Q: What does LDA give for PbMn$_{2}$O$_{6}$ (11$\bar{2}$0) [P$\bar{3}$1m] (d$_{slab}$ = 4.9 Å) (remark: not the ground state)?
A: The electronic density of states near the Fermi level (within about 0.2 eV) is 0.487 states/eV per atom, the degree of spin polarisation around E$_{F}$ is 14.64 % and the largest single-site spin moment (m$_{max}$) is 1.414 Bohr magnetons.

Task: estimate the r2SCAN+SOC result for Zr$_{2}$TaMoC$_{4}$ (11$\bar{2}$0) [R3m] (d$_{slab}$ = 8.0 Å).
Answer: electronic density of states near the Fermi level (within about 0.2 eV) 0.305 states/eV per atom

Task: estimate the TM result for 1T-CoSe$_{2}$.
Answer: electronic density of states near the Fermi level (within about 0.2 eV) 0.589 states/eV per atom and average band velocity magnitude at E$_{F}$ 4.344 10⁵ m/s

Q: What does LDA give for ZrAg$_{2}$In (110) [Fm$\bar{3}$m] (d$_{slab}$ = 9.5 Å)?
A: The electronic density of states near the Fermi level (within about 0.2 eV) is 0.686 states/eV per atom.

Q: What does HSE06 give for a slab model of the (11$\bar{2}$0) surface of BaNiF$_{6}$ (~11 Å thick, outermost F replaced by Br) (remark: doubtful: the run may have ended in a false, metastable or unconverged electronic or spin state)?
A: The electronic density of states near the Fermi level (within about 0.2 eV) is 0.287 states/eV per atom, the degree of spin polarisation around E$_{F}$ is -24.12 % and the largest single-site spin moment (m$_{max}$) is 1.858 Bohr magnetons.

Task: estimate the PBEsol result for Mn$_{2}$Ga$_{2}$Si [P$\bar{3}$m1].
Answer: electronic density of states near the Fermi level (within about 0.2 eV) 0.624 states/eV per atom, degree of spin polarisation around E$_{F}$ 31.58 %, Hill-averaged shear modulus G$_{H}$ 63.67 GPa, E$_{VRH}$ 165.0 GPa, elastic modulus C$_{11}$ 227.8 GPa and elastic modulus C$_{12}$ 131.7 GPa

Q: What does r2SCAN give for Pt$_{3}$NiAl$_{5}$ (11$\bar{2}$0) [P3m1] (d$_{slab}$ = 8.3 Å)?
A: The electronic density of states near the Fermi level (within about 0.2 eV) is 0.533 states/eV per atom.

Q: What does HSE12s give for Zr$_{4}$GaSnC$_{2}$ (11$\bar{2}$0) [P$\bar{6}$m2] (d$_{slab}$ = 6.6 Å)?
A: The electronic density of states near the Fermi level (within about 0.2 eV) is 0.571 states/eV per atom.